Computed values

Compound, System, Method, Activation energy Ea (reference: reactants adsorbed separately) [eV]
Rh(acac)3* + O* → Rh(CH3C(O)CHC(CH2)O)(acac)2* + OH* on Rh(100), acac: acetylacetonate, RPBE//rev-vdW-DF2, 0.75